Computed values

| formula | symmetry | system | theory | electron affinity χ [eV] | experimental value |
|---|---|---|---|---|---|
| ZnTe | R-3m | sheet, 3 layers | rSCAN | 4.12 | ZnTe (F-43m): electron affinity 3.5 eV (300 K) |
| MgCd4O5 | I4/m | (001) surface, 9.2 Å film | HSE06 | 3.89 | - |